orthorhombic NaIO₃ (Pnma, no. 62) was studied in r2SCAN, where its B/G equals 1.62, its P-wave velocity VP equals 3.74 km s⁻¹, its shear-wave speed cs equals 2.18 km s⁻¹, its average sound velocity equals 2.42 km s⁻¹, its T_Debye equals 293 K and its κL,min equals 0.75 W/mK.
Within r2SCAN, tetragonal MnRu₃Al₄ (I4/mmm, no. 139) (remark: metallic, and in good metals electrons carry most of the heat) is found to have a B/G of 1.55, a P-wave velocity VP of 6.93 km s⁻¹, a shear-wave speed cs of 4.08 km s⁻¹, an average sound velocity of 4.53 km s⁻¹, a T_Debye of 567 K and a κL,min of 1.5 W/mK.
Within r2SCAN, rhombohedral LaPdAg₂In₄ (R3̄m, no. 166) (remark: metallic, and in good metals electrons carry most of the heat) is found to have a B/G of 3.38, a P-wave velocity VP of 3.46 km s⁻¹, a shear-wave speed cs of 1.60 km s⁻¹, an average sound velocity of 1.80 km s⁻¹, a T_Debye of 190 K and a κL,min of 0.46 W/mK.
orthorhombic ErCuP₂ (Pnma, no. 62) was studied in r2SCAN (remark: metallic, and in good metals electrons carry most of the heat), where its B/G equals 1.57, its P-wave velocity VP equals 5.24 km s⁻¹, its shear-wave speed cs equals 3.08 km s⁻¹, its average sound velocity equals 3.41 km s⁻¹, its T_Debye equals 399 K and its κL,min equals 0.98 W/mK.